Simulation summary

diamond cubic Si in Fd-3m, N on Si's site next to Pt on Si's site, charge 0, spin 1/2, about C1 symmetry, nucleus: Si with 4 Si at 2.35 to 2.37 Å, 5.96 Å from the atom with the most spin by r2SCAN on HSE06 geometries (remark: this charge is never the stable one; the isotropic part lacks core polarization) -> isotropic part of the ²⁹Si hyperfine tensor -27.6 MHz, axial spin-dipolar term b of the ²⁹Si A-tensor (A∥ = a$_{iso}$ + 2b) -3.47 MHz